Computed values

compound, case, theory, remark, result
pristine W(100), "one impact of a neutral 25 eV He atom, incidence along the surface normal, impact parameters of 1.29 Å and 1.64 Å with respect to two first-layer W atoms, surface temperature 0 K, depth counted downward from the top host atom", r²SCAN molecular dynamics, "one trajectory, not a mean", kinetic energy of the slab (at 12.5 fs) 0.19 eV; kinetic energy of the slab (at 15.2 fs) 0.71 eV; kinetic energy of the slab (at 27.4 fs) 1.32 eV; kinetic energy of the slab (at 37.4 fs) 2.25 eV; kinetic energy of the slab (at 38.9 fs) 2.70 eV; kinetic energy of the slab (at 50 fs) 2.89 eV
pristine Pt(111), "one impact of a neutral 14.3 eV Xe atom, incidence angle 45° from the surface normal, impact parameters 1.09 and 1.00 Å to two top-layer Pt atoms, slab at 0 K, depth measured from the topmost host atom, positive inward", r²SCAN molecular dynamics, "one trajectory, not a mean", kinetic energy of the slab (at 1.3 fs) 0.00 eV; kinetic energy of the slab (at 16.5 fs) 0.00 eV; kinetic energy of the slab (at 30.6 fs) 0.00 eV; kinetic energy of the slab (at 44.8 fs) 0.00 eV; kinetic energy of the slab (at 59 fs) 0.01 eV; kinetic energy of the slab (at 73.7 fs) 0.09 eV
Si(100)-2×1 fully covered by F-Si-Si-F dimers, "one impact of a neutral 35 eV Ar atom, incident along the normal, on a line that passes 1.31 Å from Si 2.5 Å below the top and 0.63 Å from Si 3.9 Å below the top, slab at 0 K, depths below the host's highest atom, negative above it", r²SCAN molecular dynamics, "one trajectory, not a mean", kinetic energy of the slab (at 570.8 fs) 5.60 eV
clean monoclinic HfO2(-111) surface, "one impact of a neutral 15 eV Ar atom, incident along the normal, aimed at a point 0.1 Å from the highest atom, which is O, on a line that passes 0.10 Å from O at the top and 1.82 Å from Hf 0.9 Å below the top, slab at 0 K, depths below the host's highest atom, negative above it", r²SCAN molecular dynamics, "one trajectory, not a mean", kinetic energy of the slab (at 93.8 fs) 4.74 eV; kinetic energy of the slab (at 120.8 fs) 5.84 eV; kinetic energy of the slab (at 162.8 fs) 5.81 eV; kinetic energy of the slab (at 204.8 fs) 4.54 eV
(0001) graphite surface, "one impact of a neutral 5 eV Ar atom, incidence angle 45° from the surface normal, impact parameters 2.00 and 1.01 Å to two top-layer C atoms, slab at 0 K, depth measured from the topmost host atom, positive inward", r²SCAN molecular dynamics, "the total energy wasn't well conserved; one trajectory, not a mean", kinetic energy of the slab (at 1.3 fs) 0.00 eV; kinetic energy of the slab (at 15.6 fs) 0.01 eV; kinetic energy of the slab (at 28.6 fs) 0.04 eV; kinetic energy of the slab (at 44.2 fs) 0.23 eV; kinetic energy of the slab (at 52 fs) 0.51 eV; kinetic energy of the slab (at 62.4 fs) 1.01 eV